First-principles data

* Ta(NH3)Br2 adsorbate on an ε-TaN(10-11) slab with N termination: rev-vdW-DF2 (remark: some starts fell apart, so it may be short-lived) shortest Ta–N bond length between adsorbate and surface 2.02 Å, shortest adsorbate-surface Ta-Ta bond length 2.63 Å, shortest Br–Ta bond length between adsorbate and surface 2.83 Å, longest Ta–Br bond in the adsorbed species 2.74 Å, Ta-N bond length of the adsorbed species 2.31 Å, longest N–H bond in the adsorbed species 1.03 Å